Calculated properties

- Ta3N5 (space group Cmcm), interstitial Ni: r2SCAN with HSE06 band edges (remark: a lower state may be missing; a further charge may be stable; a charge may not be stable) highest stable charge q 4 e
- polar orthorhombic (Pca21) ZrO2 with Al on 6.25% of the cation sites, Ge on 3.12% of the cation sites and compensating vacancies on 1.56% of the O sites, stress-free, one quasi-random Zr29Al2GeO63 cell: HSE06 (remark: not checked against measurements; the polar phase is strongly distorted) mean optical dielectric constant 4.55
- t-HfO2 (101) slab in vacuum (P42/nmc, 6 cation layers), indexed on a 3.6 × 3.6 × 5.2 Å cell, 1×2 cell, bare, doped with 2 Al for Hf and 1 O vacancy per 89 Å² cell, dopants in the middle layers: r2SCAN on r2SCAN+rVV10 geometries (remark: not checked against measurements; the doped film is only metastable) Al solution energy referenced to α-Al2O3 and m-HfO2 0.816 eV per Al, absolute difference in vacuum-level step between the doped and undoped films 0.20 eV
- amorphous In-Zn oxide (In:Zn = 1:2), Zn atom (bonded to 4 O; 2.53 Å from the defect) at interstitial H (charge -1; as H on metal; nearest metals Zn at 1.5 Å, In at 2.2 Å, Zn at 2.5 Å, In at 2.6 Å and Zn at 2.8 Å): r2SCAN (remark: not checked against measurements; a learned potential made the glass; usually not the lowest form at this charge; includes a lasting rearrangement of the glass; without the cell's charged background, about 0.2 eV higher per unit of positive charge; with the core hole its sign may differ) Zn 1s binding energy shift without final-state effects, relative to the Zn average in the defect-free film 0.10 eV, defect-induced initial-state shift in the Zn 1s binding energy of the same atom -0.02 eV
- the gas-phase reaction [W(NH2)5]2 → 2 W(NH2)5: ωB97M(2)//PBE0-D3(BJ) (remark: not checked against measurements; a ground state's spin is unsure) enthalpy of dissociation at 298 K 75.8 kJ/mol
- β-Si3N4(0001) (θ_F = 6.0 nm⁻², θ_NH = 6.0 nm⁻²), top Si atom (originally bonded to 3 N and 1 F), 1.50 nm² cell: r2SCAN+rVV10 Si Bader charge 3.27 e, shortest surface bond of the Si atom 1.69 angstrom
- monoclinic hafnium oxide, Hf-site Sn adjacent to the N interstitial, charge 0, at a 3-fold site of O, C1 symmetry, atom: the defect's N, with 1 O, 1 Sn and 2 Hf as neighbours: r2SCAN Einstein frequency along the stiffest axis (all other atoms fixed) 863 1/cm, Einstein-oscillator wavenumber ν̃_E for one atom vibrating along its second-stiffest axis in an otherwise rigid lattice 635 1/cm, lowest vibrational wavenumber from the single-atom partial Hessian (all other atoms frozen) 365 1/cm
- interstitial copper impurity in amorphous hydrogenated silicon-rich nitride (SiN:H, 13% H), charge -1, Fermi level at mid-gap, mean over cells' lowest sites: DD-PBE0 on r2SCAN geometries (remark: not checked against measurements; the glass is a bond-switching model; the guest binds to a flaw of the glass in some cells) E_sol vs. isolated Cu atom -1.17 eV
- CuAu-ordered GaAlAs2 (space group P-4m2), Sb on As's site, an ordered alloy: r2SCAN net atomic charge of Sb from Bader analysis, defect charge state 0 -1.18 e
- HF-mediated Si–N bond cleavage in the Si(NH2)2F-NHSiH3 cluster model of SiN_x in water, 6 further explicit waters, etchant at 1 mol/L, associative path: LC-ωPBE-D3(BJ)/SMD//B3LYP-D4 (remark: this method missed its lab check; probably overstates the barrier, as another protonated group would leave first; ωB97M-V's Si-N barriers are far below those from measured etch rates) ΔG‡ at 25 °C (maximum rise in G from the reactants or any prior minimum) 60.2 kJ/mol, log10 of the Eyring rate constant per bond (s⁻¹) at 25 °C and 1 M etchant 2.2
- isolated neutral H–Ge atom pair, lowest electronic state found, spin-unrestricted: scalar-relativistic r2SCAN expectation value of S² at a separation of 0.6 Å 3.75, expectation value of S² at a separation of 0.7 Å 0.76, expectation value of S² at a separation of 0.8 Å 0.76, expectation value of S² at a separation of 0.9 Å 0.76, expectation value of S² at a separation of 1 Å 0.76, expectation value of S² at a separation of 1.1 Å 0.76
- Si dangling bond (backed by two Si and one O) with B in place of the Si near the interface of HfO2/SiO2 on Si(001), 0.6 Å into the Si from interface 1, the upper (001) face of Si against SiO2: HSE06 (remark: one site in one model; a metastable level; its depth differs with its charge; this method missed its lab check) trap energy ET − EV for the +2/+1 transition, referenced to the Si valence band 0.06 eV
- Al substituting for one Si atom in the outermost atomic layer of Si-terminated Mo3Si(110): BEEF-vdW on rescaled rev-vdW-DF2 geometries (remark: the same calculation in rev-vdW-DF2 missed its lab check on pure metals) ΔE_sub (Al from Al(s), Si to Si(s)) 0.59 eV, energy change on moving the impurity to this site from an equivalent site 3.2 Å below the surface 0.35 eV
- a-SiO2 (1 OH : 6 Si) with a single Ru interstitial, charge +1, mean over cells: r2SCAN (remark: the glass is a bond-switching model; an electronic state is unsure) Q_Bader(Ru) at the saddle point of the migration path 0.88 e, saddle-point net spin moment for migration 3 Bohr magnetons, first-neighbor distance of Ru at the saddle point for migration 2.07 angstrom, elastic strain energy of the glass network at the migration transition state 1.35 eV
- unmodified cobalt (0001), ordered monolayer of the sulfonic acid C12H26O3S (R-SO3H → RSO3* + ½ H2, R = dodecyl), 3.81 molecules per nm², 1 per cell: BEEF-vdW on rev-vdW-DF2 geometries (remark: not checked against measurements; uncertain by about 0.2 μB) change in slab spin moment due to the molecular overlayer (ferromagnetic state) 0.1 μB per molecule
- CoSi (space group P213), Sn on Si's site: LAK + defect scattering theory (remark: not checked against measurements; only the initial slope, as a whole at.% may add far less; may not be converged with the cell's size) residual resistivity per atomic percent in the dilute limit 64.1 μΩ cm per at.%
- V_O containing one H in amorphous In_1Ga_1Zn_2O_x, mean over 4 sites with 2 In + 2 Zn around the site, Fermi level at the conduction band minimum, against ½O2 and ½H2: HSE06 (remark: a learned potential made the glass; not checked against measurements; some of its traps are shallow in r2SCAN, and may ionise in a larger cell) E_f (q = -1) 4.33 eV
- gas-phase reaction Al(CH3)BrCl → AlBrCl + CH3: PBE0-D3(BJ) (remark: not checked against measurements) reaction enthalpy ΔrH at T = 298 K 332.9 kJ/mol, entropy change on reaction at a temperature of 298 K and a pressure of 1 bar 148 J/(mol K)
- AlHCl2 adsorbed on W(110): optB88-vdW//rev-vdW-DF2 (remark: the same calculation in rev-vdW-DF2 missed its lab check) E_ads (negative if bound) -2.87 eV, formation energy w.r.t. Al(s) + HCl(g) + H2(g) -4.78 eV
- ditantalum nitride (Ta2N) (space group P-3m1), randomly distributed Ta vacancies, 12.1 per 100 lattice sites, or 18% of the Ta sites: r2SCAN on PBEsol geometries approximate Ta share of the projected DOS at the Fermi level 92 %, approximate N share of the projected DOS at the Fermi level 8 %
- In-Zn-O in the amorphous phase (In:Zn at. ratio 2:1), In atom (bonded to 4 O; to 5 O without the defect; 2.44 Å from the defect) at an O vacancy (charge +2; the missing O was bonded to 3 In and 1 Zn; nearest metals Zn at 1.9 Å, In at 2.1 Å, In at 2.4 Å, In at 2.9 Å and In at 3.3 Å): HSE06 on r2SCAN geometries (remark: such values missed their lab check, which had only other elements; a learned potential made the glass; includes a lasting rearrangement of the glass) quadrupole coupling constant C_Q of ¹¹⁵In -266 MHz
- Ca+Hf co-substituted rocksalt GaN (cation-site fractions: 4.17% Ca, 4.17% Hf), stress-free, one quasi-random Ga44Ca2Hf2N48 cell: r2SCAN+rVV10 mean Bader charge on Ga atoms 1.74 e, mean Bader charge on Hf atoms 2.46 e, mean Bader charge on Ca atoms 1.43 e, mean Bader charge on N atoms -1.75 e
- O vacancy at the 180° domain wall on (010) in polar orthorhombic (Pca2₁) Hf0.5Zr0.5O2, with the tetragonal pattern kept and the polar layers in register, cations ordered in planes that alternate along c, charge 0, defect at (0.25, 0.75, 0.25) of the non-polar parent's cell, 3-fold O site, one defect per 53 Å² of wall: PBEsol on r2SCAN+rVV10 geometries (remark: not checked against measurements) E_bind (defect–wall, positive when attractive) 0.057 eV, unsigned energy difference of the defect between the two domains 0.012 eV
- oxygen vacancy (V_O) close to the interface between amorphous HfO2 and amorphous InGa3Zn2O8, 2.5 Å into the amorphous InGa3Zn2O8 from interface 1, total charge +2, reaction: H in the O vacancy + H on a nearby anion → the vacancy + H2: HSE06 + transition-state theory with a kT/h prefactor (remark: one path at one site in one model; not checked against measurements) log10 kf (kf in s⁻¹, ZPE-corrected) at 125 °C 6.7, log10 kf (kf in s⁻¹, ZPE-corrected) at 400 °C 9.5
- gas-phase dissociative electron attachment e⁻ + Me2NNH2 → CH3NNH2 + CH3⁻, parent molecule: 1,1-dimethylhydrazine: CCSD(T)//ωB97X-D3(BJ) (remark: not checked against measurements) minimum energy thermochemically required for the reaction at 0 K 2.66 eV
- m-zirconia, Zr-site Li, net spin 1 μB at charge 0 and 0 μB at charge -1: HSE06 (remark: the host also self-traps holes; from an extrapolated curve; such barriers missed their lab check, and real ones can be far lower) classical hole capture barrier at charge -1 from the configuration coordinate diagram 0.01 eV
- an isolated pair of neutral Na and Cs atoms, lowest electronic state found, spin-unrestricted: scalar-relativistic LDA (remark: unlike r2SCAN's) number of unpaired electrons (nα − nβ) at r = 0.45 Å 2
- tetragonal (P42/nmc) HfO2 with In on 18.8% of the cation sites and compensating vacancies on 4.69% of the O sites, stress-free, one quasi-random Hf26In6O61 cell: HSE06 (remark: not checked against measurements; the tetragonal cell is distorted, and is tetragonal only on average) calculated band gap (counting any defect levels) 4.64 eV
- oxygen vacancy (V_O) close to the interface between amorphous Al2O3 and amorphous SiO2, 1.7 Å into the amorphous SiO2 from interface 1, at a site bonded to 2 Si: HSE06 (remark: one site in one model; a metastable level; not converged with the cell's size; this method missed its lab check) trap energy ET − EV for the +2/+1 transition, with respect to the a-Al2O3 valence band 3.09 eV, (+2/+1) charge transition level below the CBM of amorphous Al2O3 2.35 eV, trap energy ET − EV for the +2/+1 transition, with respect to the a-SiO2 valence band 3.61 eV, (+2/+1) charge transition level below the CBM of amorphous SiO2 3.87 eV
- single Na interstitial in a-C:H with 36% H content, mean over cells' lowest sites: r2SCAN (remark: not checked against measurements; the glass is a bond-switching model; charge or spin leaves the guest in some cells) ε(1+/0) − Ev 1.55 eV
- In-Ga-O in the amorphous phase (In:Ga at. ratio 1:5), O atom (bonded to 3 Ga; 3.87 Å from the defect) at an O vacancy (charge +2; the missing O was bonded to 3 Ga; nearest metals Ga at 2.0 Å, Ga at 2.1 Å, Ga at 2.5 Å, In at 3.0 Å and Ga at 3.3 Å): HSE06 on r2SCAN geometries (remark: such values missed their lab check; a learned potential made the glass) ¹⁷O quadrupolar coupling constant C_Q 6.81 MHz
- 4H-SiC (space group P63mc), interstitial C next to interstitial O, 4H polytype, charge +1, Cs symmetry, atom: the defect's O, with 1 C and 2 Si as neighbours: r2SCAN on-site force constant along the stiffest axis (all other atoms fixed) 54.5 eV/Å², second-largest eigenvalue of the single-atom Hessian (all other atoms frozen) 27.2 eV/Å², self-force constant along the softest principal axis with the rest of the lattice frozen 5.58 eV/Å²